Simulation summary

We ran PBE on Li2AuAl3O6 in C2/m and found that its average Au-site bond length (2 nearest neighbors) is 2.003 angstrom. When InAu7O4 in C2/m is calculated with PBE, the average Au-site bond length (2 nearest neighbors) is 2.064 angstrom.